Computed values

one-shot HSE06 on r²SCAN+rVV10 orbitals and geometries predicts that a vacuum-separated HfO2 (100) slab containing 6 cation planes and constructed from the non-centrosymmetric orthorhombic structure (space group Pca2_1) (polar c axis, 1×2 surface cell (51 Å²), unpassivated, 2 Gd_Hf + 1 V_O per cell, Gd in the subsurface (second) cation layer) (remark: not checked against measurements) has a solution energy with chemical potentials set by bixbyite-type Gd2O3 and m-HfO2 of 0.551 eV per Gd.